First-principles data

With DFT (LDA), we obtain for tantalum manganese sulfide (TaMn$_2$S$_6$) (space group C2/m) (remark: doubtful: the k-mesh, or the interpolation on it, may be too coarse) a magnetization M of 0.58 μB per atom.
Calculations on the Mn-Fe-Au-Zn compound MnFe$_3$Au$_8$Zn$_4$ (space group Pm-3m) with MS2 yield a magnetization M of 0.82 μB per atom.
Calculations on the (001) surface plane of americium iodide (AmI$_2$) (space group P2$_1$/c) (11.4 Å thin film) with HISS yield a magnetization M of 2.33 μB per atom.
With vdW-DF-cx, we obtain for the L12 CrPt$_3$ (311) surface (space group Pm-3m) (7.0 Å thin film) a magnetization M of 0.70 μB per atom.
With DFT-r2SCAN, we obtain for monoclinic CaMnCl4 (space group P2/m, monoclinic) a magnetization M of 0.83 μB per atom.
With GAM, we obtain for the (10-10) surface plane of Cr-Rh compound CrRh$_2$ (space group P6$_3$/mmc) (6.9 Å thin film) (remark: doubtful) a magnetization M of 0.23 μB per atom.
Calculations on the (11-20) surface of Fe4Ni3 (space group R3m) (3.7 Å film) with DFT-PBEsol yield a magnetization M of 1.89 μB per atom.
Calculations on a sheet of Ca2MnI6 (space group R-3) (1 layer) with BEEF-vdW yield a magnetization M of 0.56 μB per atom.
Calculations on MgCoCuO3 (space group Pmn21) with DFT-HSE06 (remark: doubtful) yield a magnetization M of 0.67 μB per atom.
Calculations on the (11-20) surface plane of manganese nickel gold nitride (Mn$_4$NiAuN$_2$) (space group P-6m2) (7.0 Å thin film) with DFT-r2SCAN yield a magnetization M of 1.98 μB per atom.
Calculations on the Fe-Ni compound FeNi$_6$ (space group R-3) with GAM yield a magnetization M of 0.97 μB per atom.
With DFT-r2SCAN, we obtain for the Co-Pt-Ni compound CoPtNi$_2$ (space group I-4m2) a magnetization M of 0.98 μB per atom.
With DFT (LDA), we obtain for manganese iron sulfide (MnFeS$_2$) (space group P-4m2) a magnetization M of 0.28 μB per atom.
Calculations on hafnium zirconium chromium nitride (Hf$_2$ZrCrN$_4$) (space group Pmmm) with DFT-HSE06 yield a magnetization M of 0.38 μB per atom.
Calculations on the (110) surface plane of Ni-Au compound NiAu$_2$ (space group I4/mmm) (4.0 Å thin film) with DFT-PBEsol yield a magnetization M of 0.17 μB per atom.
With HSE12s, we obtain for the (110) surface of TiVRuSn (space group F-43m) (11.1 Å film) a magnetization M of 0.75 μB per atom.